First-principles data

Ca$_2$MgS$_6$U (P2$_1$/c)
functional: r²SCAN
nearest-neighbour U–S distance: 2.54 Å
nearest-neighbour Mg–S distance: 2.59 Å
nearest-neighbour Ca–S distance: 2.83 Å

AgScTe2O8 (Cmmm)
functional: r²SCAN
D(E$_F$): 0.038 per eV per atom